Calculated properties

Within r²SCAN, monoclinic Nb2PdO6 (C2/c) is found to have a me* (DOS) of 3.1 mₑ, an effective DOS Nc (T = 300 K) of 1.3e+20 cm⁻³, an E_CB2 − E_CB1 of 0.00 eV, an effective mass (holes) of 4.9 mₑ, a mdh* of 11 mₑ and a valence band effective density of states Nv at 300 K of 9.7e+20 cm⁻³.
y-Y2Si2O7 was studied in r²SCAN, where its me* (DOS) equals 0.50 mₑ, its effective DOS Nc (T = 300 K) equals 8.8e+18 cm⁻³, its E_CB2 − E_CB1 equals 0.44 eV, its effective mass (holes) equals 5.6 mₑ, its mdh* equals 6.9 mₑ and its valence band effective density of states Nv at 300 K equals 4.6e+20 cm⁻³.
Sr2BiOsO6 (C2/m) was studied in r²SCAN, where its me* (DOS) equals 0.67 mₑ, its effective DOS Nc (T = 300 K) equals 1.4e+19 cm⁻³, its splitting between the lowest CB and the next like-spin CB equals 0.19 eV, its effective mass (holes) equals 2.7 mₑ, its mdh* equals 2.8 mₑ and its valence band effective density of states Nv at 300 K equals 1.2e+20 cm⁻³.
monoclinic CuCaSbTe3 (P2_1/m) was studied in r²SCAN+rVV10, where its me* (DOS) equals 0.58 mₑ, its effective DOS Nc (T = 300 K) equals 1.1e+19 cm⁻³, its E_CB2 − E_CB1 equals 0.06 eV, its effective mass (holes) equals 0.79 mₑ, its mdh* equals 3.7 mₑ and its valence band effective density of states Nv at 300 K equals 1.8e+20 cm⁻³.